Simulation summary

compound	space group	system	theory	average volume per atom [Å³ per atom]
O6RuSr2Ti	No. 87	-1.2% biaxial strain in the (001) plane	SevenNet-0 (machine-learned potential)	12.2
Ga3InN4	No. 6	-	GFN1-xTB (tight binding)	13.9
HgSeSnTe	No. 25	+3% uniaxial strain along [010]	PBE+SOC	30.2
FeLa2NaO6	No. 148	+2% biaxial strain in the (11-20) plane	SevenNet-0 (machine-learned potential)	13.1
AlB5P6	Amm2	-	PBE+D3(BJ)	16.3
Ni3Sn2Bi2	Cm	at 9 GPa	DFT (PBEsol)	17.6
WCu	P4/mmm	-3% biaxial strain in the (001) plane	PET-OMAD-S (machine-learned potential)	13.3
Cu2SeTe	No. 187	-	PET-OMat-S (machine-learned potential)	19.0